First-principles data

Task: estimate the rev-vdW-DF2 result for the dissociation of adsorbed CH$_2$CH(CH$_2$)OH into adsorbed CH$_2$C(CH$_2$)OH and H on Ir(111).
Answer: length of the breaking C-H bond in the transition state 1.59 Å, ν$_{imag}$ of the transition state (magnitude, slab frozen) 595 1/cm, Q$_{ads}$^TS (Bader, net) -0.05 e and ZPE correction to the forward barrier -0.17 eV